DFT results

r2SCAN predicts that La$_{2}$In$_{3}$Pb$_{5}$ (space group Cmmm, #65) has a ρ of 9.33 g/cm^3, an E$_{hull}$ (compound itself excluded from the hull) of 66 meV atom⁻¹, a cohesion energy of 3.31 eV per atom and a density of states at the Fermi energy of 0.50 per eV per atom.